Simulation summary

[r2SCAN] Si-rich a-SiN:H (13% H) containing one added Ag atom, total cell charge 0, mean over cells of the lowest-energy site (remark: this method missed its lab check; the glass is a bond-switching model; the guest binds to a flaw of the glass in some cells): distance between Ag and the closest atom = 2.08 Å
[r2SCAN] extra Ag atom in organosilicate glass (SiCOH) with CH2 as a quarter of its bridges, total cell charge -1, mean over cells of the lowest-energy site (remark: this method missed its lab check; the glass is a bond-switching model): distance between Ag and the closest atom = 1.65 Å